First-principles data

Task: estimate the r²SCAN result for orthorhombic Zn₆Y₅Sr [Cmmm, no. 65].
Answer: nearest neighbours (Y–Zn) 3.01 Å and nearest neighbours (Sr–Zn) 3.21 Å

Task: estimate the r²SCAN result for FePt6Ga [P4/mmm].
Answer: nearest neighbours (Fe–Pt) 2.74 Å, nearest neighbours (Pt–Pt) 2.74 Å and nearest neighbours (Pt–Ga) 2.75 Å